Calculated properties

[PBEsol] (110) intermetallic MgV2Ir3 surface (P4/mmm, no. 123), d_slab = 9.9 Å: surface energy = 2.60 J/m^2
[mBEEF] chalcopyrite AgInS2 (I-42d, no. 122), Ru incorporated on the In sublattice, 1 out of 8: calculated largest eigenvalue gap in the neighborhood of the Fermi level = 0.774 eV, calculated ε(lowest unoccupied) − ε(highest occupied) = 0.000 eV [measured: undoped AgInS2 (tetragonal chalcopyrite, I-42d): band gap = 1.87 eV]